{"formula": "CdZnSi2Sb3P", "sg": "P1, no. 1", "xc": "r²SCAN+SOC", "energy of mixing ΔE_mix (reference states: CdZnSi2P4 and CdZnSi2Sb4, both in space group I-4) [meV/atom]": 28.78}